Relaxed structures from a DFT study of these cases:
- an inhibitor layer of benzenethiol (bound by PhSH → C6H5S* + ½ H2) on bare Mo(110)
- a full inhibitor layer of benzenethiol (bound by PhSH → C6H5S* + ½ H2) on bare Mo(110)

They can include metastable forms and reference structures, such as a clean host or a free molecule. Learned potentials proposed many of the starting structures, and made any amorphous part.

A slab (C12H10Mo88S2), relaxed in r2SCAN+rVV10 with the first 44 atoms held:
112
Lattice="12.9631 0 0 -6.1003 11.8623 0 0 0 27.5" pbc="T T F"
Mo 6.482 0 6
Mo 9.15 0.539 6
Mo 11.819 1.078 6
Mo 1.525 1.618 6
Mo 4.194 2.157 6
Mo 6.863 2.696 6
Mo 9.532 3.235 6
Mo -0.762 3.774 6
Mo 1.906 4.314 6
Mo 4.575 4.853 6
Mo 7.244 5.392 6
Mo -3.05 5.931 6
Mo -0.381 6.47 6
Mo 2.288 7.01 6
Mo 4.957 7.549 6
Mo 7.625 8.088 6
Mo -2.669 8.627 6
Mo 0 9.166 6
Mo 2.669 9.706 6
Mo 5.338 10.245 6
Mo -4.957 10.784 6
Mo -2.288 11.323 6
Mo 0 0 8.223
Mo 2.669 0.539 8.223
Mo 5.338 1.078 8.223
Mo 8.007 1.618 8.223
Mo 10.676 2.157 8.223
Mo 0.381 2.696 8.223
Mo 3.05 3.235 8.223
Mo 5.719 3.774 8.223
Mo 8.388 4.314 8.223
Mo -1.906 4.853 8.223
Mo 0.763 5.392 8.223
Mo 3.431 5.931 8.223
Mo 6.1 6.47 8.223
Mo 8.769 7.01 8.223
Mo -1.525 7.549 8.223
Mo 1.144 8.088 8.223
Mo 3.813 8.627 8.223
Mo 6.482 9.166 8.223
Mo -3.813 9.706 8.223
Mo -1.144 10.245 8.223
Mo 1.525 10.784 8.223
Mo 4.194 11.323 8.223
Mo 6.495 0.001 10.444
Mo 11.812 1.071 10.449
Mo 4.207 2.138 10.445
Mo 9.536 3.22 10.447
Mo -0.381 6.473 10.432
Mo -2.674 8.633 10.439
Mo -4.969 10.786 10.428
Mo 9.148 0.541 10.467
Mo 1.526 1.625 10.472
Mo 6.866 2.698 10.469
Mo -0.756 3.782 10.482
Mo 1.907 4.332 10.453
Mo 4.575 4.845 10.458
Mo 7.254 5.4 10.457
Mo -3.029 5.921 10.474
Mo 2.266 7.014 10.46
Mo 4.931 7.547 10.454
Mo 7.621 8.099 10.454
Mo 0.001 9.164 10.485
Mo 2.674 9.715 10.458
Mo 5.338 10.24 10.454
Mo -2.281 11.323 10.483
Mo 12.957 0.005 12.586
Mo 2.596 0.478 12.607
Mo 7.983 1.625 12.61
Mo 10.657 2.158 12.606
Mo 0.334 2.626 12.61
Mo 3.063 3.255 12.634
Mo 5.734 3.814 12.584
Mo -1.903 4.826 12.591
Mo 6.101 6.483 12.634
Mo 8.787 7.014 12.64
Mo 1.191 8.104 12.584
Mo 3.83 8.672 12.586
Mo 6.473 9.188 12.585
Mo -1.09 10.268 12.613
Mo 1.506 10.802 12.608
Mo 4.182 11.35 12.595
Mo 5.325 1.118 12.674
Mo 8.362 4.276 12.661
Mo 0.807 5.37 12.678
Mo 3.473 5.976 12.735
Mo -1.495 7.545 12.673
Mo -3.804 9.716 12.692
S 7.658 5.831 14.522
S 3.639 1.498 14.56
C 1.587 3.464 14.584
C -2.087 9.159 14.623
C 3.922 4.275 14.719
H 0.899 2.633 14.835
C 3.001 3.183 14.775
C 1.084 4.816 14.85
C -2.652 6.761 14.772
C 8.91 7.118 14.789
C 8.507 8.503 14.824
C 3.461 5.645 14.909
C 2.033 5.886 14.892
C -1.653 7.782 14.863
C -3.472 9.531 14.892
H -1.343 9.927 14.899
H 4.965 4.062 14.976
H -2.4 5.743 15.077
H 7.486 8.723 15.136
H 1.704 6.844 15.285
H 0.15 4.921 15.392
H 4.099 6.344 15.435
H -0.726 7.589 15.389
H -3.7 10.472 15.376
